Computed values

In the lab, the interface of Si with La2Hf2O7 shows a valence band offset of 2.4 eV (in size, film, internal photoemission) and a conduction band offset of 2.1 eV (La2Hf2O7's edge is the higher, film, internal photoemission).
Q: What does r2SCAN+rVV10 with HSE06 band edges give for a cubic Si (110)/cubic La2Hf2O7 (110) heterostructure?
A: The VBO (film relative to the substrate) is 3.26 eV and the CBO (film relative to the substrate) is -1.53 eV.

Task: estimate the r2SCAN+rVV10 with HSE06 band edges result for Fm-3m NaCl(100) on P3121 Te(10-10).
Answer: VBO (film relative to the substrate) -2.91 eV and CBO (film relative to the substrate) 3.36 eV

Q: What does r2SCAN+rVV10 with HSE06 band edges give for a monoclinic LaNbO4 (010)/TiO2 (100) [P42/mnm] heterostructure?
A: The VBO (film relative to the substrate) is -0.357 eV and the CBO (film relative to the substrate) is 1.53 eV.

Q: What does r2SCAN+rVV10 with HSE06 band edges give for I41/amd ZrSiO4(100) on Pnma SrGd2O4(100) (remark: 4f levels left out)?
A: The VBO (film relative to the substrate) is -1.24 eV and the CBO (film relative to the substrate) is 0.161 eV.

Q: What does r2SCAN+rVV10 with HSE06 band edges give for F-43m InP(110) on R-3m RbYS2(10-14)?
A: The VBO (film relative to the substrate) is 0.964 eV and the CBO (film relative to the substrate) is -0.875 eV.

Q: What does r2SCAN+rVV10 with HSE06 band edges give for a monoclinic InTaO4 (110)/cubic LaAlO3 (110) heterostructure?
A: The VBO (film relative to the substrate) is -0.743 eV and the CBO (film relative to the substrate) is -0.253 eV.

Q: What does r2SCAN+rVV10 with HSE06 band edges give for a cubic InAs (110)/monoclinic As2Te3 (201) heterostructure?
A: The VBO (film relative to the substrate) is 0.197 eV and the CBO (film relative to the substrate) is -0.177 eV.

Q: What does r2SCAN+rVV10 with HSE06 band edges give for a trigonal CaO2H2 (0001)/c-BN (110) heterostructure?
A: The VBO (film relative to the substrate) is 1.47 eV and the CBO (film relative to the substrate) is 1.82 eV.